Computed values

At the Boltzmann equation in PBEsol level, ZrGeO₄ (I4₁/a, #88) (temperature: 300) shows an average phonon thermal conductivity at 300 K from Boltzmann transport with the PBEsol functional of 11.37 W/mK, a PBEsol Boltzmann-transport lattice thermal conductivity κ_l along the lowest-κ direction at 300 K of 8.44 W/mK, a max/min anisotropy ratio of κ_lat at 300 K from Boltzmann transport calculations using the PBEsol functional of 1.52, a mean relative phonon linewidth at 300 K (BTE, PBEsol) of 1.30 % and a relative contribution of phonon coherences to the lattice thermal conductivity at 300 K (BTE, PBEsol) of 4.00 %.

At the r2SCAN level, HfTeO₅ (C2/c, #15) shows an average volume per atom of 12.5 Å³/atom.

At the r2SCAN with the gap of HSE06, with independent particles level, NaNbO3 (R3c) shows a largest principal refractive index in the long-wavelength limit of 2.15 and a WDD single-effective-oscillator energy E_o of 7.6 eV.

According to r2SCAN+rVV10, NdBi3S6 (P21/m) has an incompressibility of 48 GPa.

At the r2SCAN level, orthorhombic perovskite VScO₃ shows a shear modulus of 76 GPa and a Young's modulus (Y) of 203 GPa.

According to r2SCAN with spin-orbit coupling, by independent particles and with the shift to HSE06's gap, where absorption reaches 1 per μm, Mg₂Cs₂Te₃ (C2/m, #12) (gap: HSE06, wavelength: 589, thickness: 500) (remark: by direct transitions alone, 0.47 eV above the indirect gap) has an absorption onset (α = 1 μm⁻¹) with SOC of 2.93 eV.

At the PBE0 level, orthorhombic perovskite ZrSrO₃ (Pnma, #62) (remark: without LO-TO splitting) shows a highest Γ-point phonon frequency of 799 cm-1.

At the r2SCAN+rVV10 level, In2GeTe6 (C2/c) shows an E_form of -0.15 eV atom⁻¹.